Crystal & System & Functional & Remark & Gallium-71 quadrupolar coupling C_Q [MHz] & EFG asymmetry parameter η \\
\hline
indium gallium oxide (amorphous, 1 In per 5 Ga) & Ga atom (bonded to 4 O; 3.98 Å from the defect) at an O vacancy holding one H (charge -1; as H on metal; the missing O was bonded to 1 In and 2 Ga; nearest metals Ga at 1.6 Å, In at 1.7 Å, Ga at 2.2 Å, Ga at 3.3 Å and In at 3.4 Å) & r2SCAN & such values missed their lab check; a learned potential made the glass; metals trap two of the electrons, and in HSE06 such forms are almost never as stable as charge +1; includes a lasting rearrangement of the glass & -16.3 & 0.76 \\